DFT results

With r²SCAN, we obtain for Ag2AuSiS4 (I-42m) a states at the Fermi level per eV per atom of its element (Ag 4d) of 0.43, a states at the Fermi level per eV per atom of its element (Au 5d) of 0.98, a states at the Fermi level per eV per atom of its element (Si 3p) of 0.053 and a states at the Fermi level per eV per atom of its element (S 3p) of 0.94.
With r²SCAN+rVV10, we obtain for Ba2PdBi6 (P-3m1) a states at the Fermi level per eV per atom of its element (Ba 5d) of 0.60, a states at the Fermi level per eV per atom of its element (Pd 4d) of 0.43, a states at the Fermi level per eV per atom of its element (Bi 6s) of 0.067 and a states at the Fermi level per eV per atom of its element (Bi 6p) of 0.74.